Simulation summary

| Compound | Method | log10 kf(200 °C) in s⁻¹ | log10 kf(300 °C) in s⁻¹ | log10 kf(400 °C) in s⁻¹ | lg(k_rev/s⁻¹) at 300 °C, site-normalised, unit coverages |
|---|---|---|---|---|---|
| reaction (Cp)* → cyclo[CCHCHCHCH]* + H* on Mo/Si-terminated tetragonal MoSi2(110) | harmonic transition-state theory on RPBE//rev-vdW-DF2 | 5.9 | 7.4 | 8.4 | 6.1 |